{"formula": "YMgRh2Ge2", "sg": "P-3m1", "xc": "HSE", "min. optical phonon freq. at Γ (imag. as negative) [cm⁻¹]": 119.5}